{"compound": "SrMg₂Si₂", "space_group": "I4/mmm", "method": "DFT-r2SCAN", "field gradient Vzz (Sr) [×10²¹ V/m²]": 2.44, "field gradient's asymmetry (Sr)": 0.00, "quadrupole coupling size (Sr) [MHz]": 18.0, "highest NQR line (Sr) [MHz]": 3.00, "field gradient Vzz (Mg) [×10²¹ V/m²]": -0.35, "field gradient's asymmetry (Mg)": 0.00}
{"compound": "calcium diantimonide", "space_group": "Cmcm", "method": "r2SCAN+rVV10", "absorption of a small sphere in water (400 to 700 nm) [μm²/μm³]": 21, "absorption of a small sphere in water (700 to 1350 nm) [μm²/μm³]": 4.0}
{"compound": "AgH₄F₅", "space_group": "I4₁/a", "method": "DFT-HSE06", "calculated least direct gap [eV]": 5.13, "calculated band gap with spin-orbit coupling [eV]": 4.99, "calculated least direct gap with spin-orbit coupling [eV]": 4.99}
{"compound": "Ti₂RhIrSb₂", "space_group": "Pm", "method": "DFT-r2SCAN", "electrons per atom (filled shells, Ti 3d)": 2.8, "band centre from the valence band top (filled shells, Ti 3d) [eV]": -1.73, "electrons per atom (filled shells, Rh 4d)": 8.4, "band centre from the valence band top (filled shells, Rh 4d) [eV]": -2.92, "electrons per atom (filled shells, Ir 5d)": 8.1, "band centre from the valence band top (filled shells, Ir 5d) [eV]": -3.10}
{"compound": "W2MoSe2S4", "space_group": "P3m1", "method": "r2SCAN+rVV10", "mean Bader basin volume (W) [Å³]": 13.3, "mean Bader basin volume (Mo) [Å³]": 12.6, "mean Bader basin volume (Se) [Å³]": 22.9, "mean Bader basin volume (S) [Å³]": 22.6}
{"compound": "AuSn₃P₂", "space_group": "I4/mmm", "method": "DFT-r2SCAN", "colour CIELAB (L*)": 87, "colour CIELAB (a*)": 3, "colour CIELAB (b*)": -3, "colour CIELAB (C*)": 4}
{"compound": "YbTc₂O₈", "space_group": "P3̄m1", "method": "r2SCAN+rVV10", "plasma frequency [eV]": 0.70, "rms Fermi velocity [×10⁵ m/s]": 0.90, "resistivity times mean free path [×10⁻¹⁶ Ω m²]": 133, "lowest plasma frequency [eV]": 0.59, "highest plasma frequency [eV]": 0.75, "resistivity times mean free path along best axis [×10⁻¹⁶ Ω m²]": 128}
{"compound": "Ca₂NAt", "space_group": "R3̄m", "method": "r2SCAN shifted to the HSE06 gap+SOC", "refractive index at 589 nm (across c)": 2.57, "refractive index at 589 nm (along c)": 2.66}
{"compound": "C₁₂H₁₈N₂Zn", "space_group": "P1̄", "method": "r2SCAN+rVV10 shifted to the HSE06 gap", "onset of direct absorption at 1 per μm [eV]": 3.41, "calculated onset above band gap [eV]": 0.02, "onset of direct absorption at 10 per μm [eV]": 3.64, "direct absorption at 589 nm [per μm]": 0.00, "efficiency of an ideal solar cell 0.5 μm thick by direct absorption [%]": 1.6}
{"compound": "BaPt₂SnBi", "space_group": "P2₁/m", "method": "r2SCAN+rVV10", "interband ε2 (0.5 eV)": 43, "interband ε2 (0.75 eV)": 48, "interband ε2 (1 eV)": 40, "interband ε2 (1.25 eV)": 26, "interband ε2 (1.5 eV)": 22, "interband ε2 (2 eV)": 15}
{"compound": "C₈H₁₀N₆O₂", "space_group": "P2₁/c", "method": "r2SCAN+rVV10", "volume [Å³ per atom]": 9.0}
{"compound": "copper diselenite", "space_group": "P2₁/c", "method": "r2SCAN+U", "energy of formation [eV per atom]": -0.87}
{"compound": "ScZrN", "space_group": "P3m1", "method": "DFT-r2SCAN", "states at the Fermi level per eV per atom of its element (Sc 3d)": 0.42, "states at the Fermi level per eV per atom of its element (Zr 4d)": 0.85, "states at the Fermi level per eV per atom of its element (N 2p)": 0.10}
{"compound": "HfZrNi₂", "space_group": "Amm2", "method": "DFT-r2SCAN", "mean Bader charge (Hf) [e]": 1.46, "mean Bader charge (Zr) [e]": 1.47, "mean Bader charge (Ni) [e]": -1.47}
{"compound": "La₈Rh₃Ir₂", "space_group": "C2/m", "method": "DFT-r2SCAN", "elastic constant (C11) [GPa]": 70.5, "elastic constant (C12) [GPa]": 30.6, "elastic constant (C13) [GPa]": 24.5, "elastic constant (C22) [GPa]": 68.2, "elastic constant (C23) [GPa]": 25.2, "elastic constant (C33) [GPa]": 40.6}
{"compound": "Ag₂InGaS₄", "space_group": "I4̄", "method": "DFT-r2SCAN", "band centre from the valence band top (filled shells, Ga 4s) [eV]": -8.09, "electrons per atom (filled shells, Ga 4p)": 1.7, "electrons per atom (filled shells, S 3p)": 4.7, "band centre from the valence band top (filled shells, S 3p) [eV]": -3.01}
{"compound": "CaNi₂AsP", "space_group": "I4mm", "method": "DFT-r2SCAN", "states at the Fermi level per eV per atom of its element (Ca 3d)": 0.24, "states at the Fermi level per eV per atom of its element (Ni 3d)": 0.59, "states at the Fermi level per eV per atom of its element (As 4s)": 0.033, "states at the Fermi level per eV per atom of its element (As 4p)": 0.29, "states at the Fermi level per eV per atom of its element (P 3p)": 0.27}
{"compound": "C₁₆H₁₂CoN₆S₂", "space_group": "C2/c", "method": "DFT-HSE06", "calculated band gap [eV]": 3.33}
{"compound": "Pd₂AuBi₂", "space_group": "Immm", "method": "DFT-r2SCAN", "electrons per atom (filled shells, Pd 4d)": 9.4, "band centre from the Fermi level (filled shells, Pd 4d) [eV]": -2.93, "electrons per atom (filled shells, Au 5d)": 9.7, "band centre from the Fermi level (filled shells, Au 5d) [eV]": -4.36, "electrons per atom (filled shells, Bi 6s)": 1.9, "band centre from the Fermi level (filled shells, Bi 6s) [eV]": -10.87}
{"compound": "YRuGa₅", "space_group": "P4/mmm", "method": "DFT-r2SCAN", "width of hyperbolic range [eV]": 0.00, "mean interband ε2 from 800 to 2500 nm": 30}
{"compound": "KIn₂CrF₆", "space_group": "Pnnm", "method": "r2SCAN+U shifted to the HSE06 gap", "refractive index at long wavelengths": 1.75, "electronic permittivity": 3.06, "refractive index at 589 nm": 1.80, "birefringence at long wavelengths": 0.032, "birefringence at 589 nm": 0.037, "Abbe number": 20}
{"compound": "Rb2MgHg3F12", "space_group": "R-3m", "method": "DFT-r2SCAN", "sizes of spin moments (with spin-orbit coupling, Hg) [μB]": 0.22, "net spin moment (with spin-orbit coupling) [μB per formula unit]": 1.90}
{"compound": "C15 ZrV₂", "method": "DFT-r2SCAN", "net moment [μB per atom]": 0.00}
{"compound": "CaLaMgAg", "space_group": "F4̄3m", "method": "DFT-r2SCAN", "colour CIELAB (L*)": 77, "colour CIELAB (a*)": -8, "colour CIELAB (b*)": 7, "colour CIELAB (C*)": 10}